Within rev-vdW-DF2, 2L WS2 (R-type, AbA BcB → AbA CaC sliding) (biaxially strained by +4%, stacking written from the bottom layer up, anion sites capitalized) (remark: not checked against measurements; sensitive to the choice of valence shells) is found to have an energy of a shear domain wall (Frenkel-Kontorova model) of 0.917 eV/nm, an energy of a tensile domain wall (Frenkel-Kontorova model) of 1.463 eV/nm and a width of a tensile domain wall (Frenkel-Kontorova model) of 5.79 nm.

Within r2SCAN+rVV10, a parallel H-MoTe2 bilayer switching from AbA BcB to AbA CaC stacking by interlayer sliding (biaxially strained by -2%, stacking written from the bottom layer up, anion sites capitalized) (remark: not checked against measurements) is found to have an energy of a shear domain wall (Frenkel-Kontorova model) of 0.855 eV/nm, an energy of a tensile domain wall (Frenkel-Kontorova model) of 1.362 eV/nm and a width of a tensile domain wall (Frenkel-Kontorova model) of 6.45 nm.

a bilayer of WSSe (Se-W-S from the bottom) on WSSe (S-W-Se from the bottom) sliding from AbA BcB to AbA CaC stacking (bottom-up stacking notation, uppercase anions) was studied in DFT-LDA (remark: not checked against measurements), where its energy of a shear domain wall (Frenkel-Kontorova model) equals 1.020 eV/nm, its energy of a tensile domain wall (Frenkel-Kontorova model) equals 1.600 eV/nm and its width of a tensile domain wall (Frenkel-Kontorova model) equals 6.51 nm.

an antiparallel HfSe2 bilayer undergoing an interlayer translation from the AbC AcB to the AbC BaC registry (biaxially strained by +2%, stacking written from the bottom layer up, anion sites capitalized) was studied in optB86b-vdW (remark: not checked against measurements; sensitive to the choice of valence shells), where its energy of a shear domain wall (Frenkel-Kontorova model) equals 0.632 eV/nm, its energy of a tensile domain wall (Frenkel-Kontorova model) equals 0.967 eV/nm and its width of a tensile domain wall (Frenkel-Kontorova model) equals 6.69 nm.

Within DFT-LDA, an antiparallel PtS2 bilayer undergoing an interlayer translation from the AbC AcB to the AbC BaC registry (P⊥ = 4 GPa, sites bottom → top, anions uppercase) (remark: not checked against measurements) is found to have an energy of a shear domain wall (Frenkel-Kontorova model) of 1.444 eV/nm, an energy of a tensile domain wall (Frenkel-Kontorova model) of 2.401 eV/nm and a width of a tensile domain wall (Frenkel-Kontorova model) of 3.18 nm.

Within optB86b-vdW, 2L WSe2 (R-type, AbA BcB → AbA CaC sliding) (biaxially strained by +4%, stacking written from the bottom layer up, anion sites capitalized) (remark: not checked against measurements; sensitive to the choice of valence shells) is found to have an energy of a shear domain wall (Frenkel-Kontorova model) of 0.874 eV/nm, an energy of a tensile domain wall (Frenkel-Kontorova model) of 1.376 eV/nm and a width of a tensile domain wall (Frenkel-Kontorova model) of 5.56 nm.

a bilayer of α-In2Se3 (fourfold side down) on α-In2Se3 (fourfold side up) sliding from AcBbA BcCaB to AcBbA CaAbC stacking (under a vertical pressure of 1 GPa, sites lettered from the bottom, anions in capitals) was studied in rev-vdW-DF2 (remark: not checked against measurements; a layer's own planes slip at some shifts, so it may keep its form only by symmetry; sensitive to the choice of valence shells), where its energy of a shear domain wall (Frenkel-Kontorova model) equals 0.771 eV/nm, its energy of a tensile domain wall (Frenkel-Kontorova model) equals 1.393 eV/nm and its width of a tensile domain wall (Frenkel-Kontorova model) equals 4.99 nm.

2L MoS2 (R-type, AbA BcB → AbA CaC sliding) (bottom-up stacking notation, uppercase anions) was studied in rev-vdW-DF2 (remark: not checked against measurements; sensitive to the choice of valence shells), where its energy of a shear domain wall (Frenkel-Kontorova model) equals 0.960 eV/nm, its energy of a tensile domain wall (Frenkel-Kontorova model) equals 1.551 eV/nm and its width of a tensile domain wall (Frenkel-Kontorova model) equals 6.19 nm.

Within optB86b-vdW, an antiparallel SnSe2 bilayer undergoing an interlayer translation from the AbC AcB to the AbC BaC registry (biaxially strained by -2%, stacking written from the bottom layer up, anion sites capitalized) (remark: not checked against measurements; sensitive to the choice of valence shells) is found to have an energy of a shear domain wall (Frenkel-Kontorova model) of 0.775 eV/nm, an energy of a tensile domain wall (Frenkel-Kontorova model) of 1.287 eV/nm and a width of a tensile domain wall (Frenkel-Kontorova model) of 5.59 nm.

Within optB86b-vdW, parallel-stacked bilayer InSe switched from AbbA BccB to AbbA CaaC by interlayer sliding (bottom-up stacking notation, uppercase anions) (remark: not checked against measurements; sensitive to the choice of valence shells) is found to have an energy of a shear domain wall (Frenkel-Kontorova model) of 0.641 eV/nm, an energy of a tensile domain wall (Frenkel-Kontorova model) of 1.063 eV/nm and a width of a tensile domain wall (Frenkel-Kontorova model) of 5.57 nm.

an antiparallel HfS2 bilayer undergoing an interlayer translation from the AbC AcB to the AbC BaC registry (biaxially strained by -4%, stacking written from the bottom layer up, anion sites capitalized) was studied in DFT-LDA (remark: not checked against measurements), where its energy of a shear domain wall (Frenkel-Kontorova model) equals 0.668 eV/nm, its energy of a tensile domain wall (Frenkel-Kontorova model) equals 1.086 eV/nm and its width of a tensile domain wall (Frenkel-Kontorova model) equals 8.18 nm.

2L MoSe2 (R-type, AbA BcB → AbA CaC sliding) (bottom-up stacking notation, uppercase anions) was studied in DFT-LDA (remark: not checked against measurements), where its energy of a shear domain wall (Frenkel-Kontorova model) equals 1.048 eV/nm, its energy of a tensile domain wall (Frenkel-Kontorova model) equals 1.667 eV/nm and its width of a tensile domain wall (Frenkel-Kontorova model) equals 5.51 nm.